According to r²SCAN, ordered Ta0.5Nb0.5B2 (Pmmm) (wavelength: 1550, thickness: 10) has a reflectivity R(λ = 1550 nm) of 94 %, a plasmonic FOM (−Re ε/Im ε) at 1550 nm of 2.72, a color coordinate L* of 87, a color coordinate a* of -2, a color coordinate b* of 3 and a chroma of 3.